Simulation summary

clean Ru(0001) surface, band of the bend of CH bonded to two C and Ru (mixed with the C-C stretch of CH bonded to two C and Ru; the 3rd highest in wavenumber of 6 such; 3 modes per cell) at the reacting site after the step RuCp2 → C10H9Ru* + H* (RuCp2 dissociates at a C-H bond of a ring), 1.0 nm² surface cell | GGA-PBEsol (remark: such values missed their lab check in r2SCAN+rVV10; the product may have lower forms) | intensity-weighted average harmonic wavenumber: 1028 cm^-1
α-cristobalite SiO2(101) with 4.9 single silanols per nm², band of the skeletal bend at N bonded to two C and Hf (mixed with the Hf-N stretch of N bonded to two C and Hf; rock of CH3 bonded to N; one mode per cell) at the reacting site after the step O-H* + HfCp(NMe2)3 → O-Hf(NMe2)3* + CpH, 1.6 nm² cell | rev-vdW-DF2 (remark: such values missed their lab check in r2SCAN+rVV10; the product may have lower forms) | wave number (harmonic): 502 cm^-1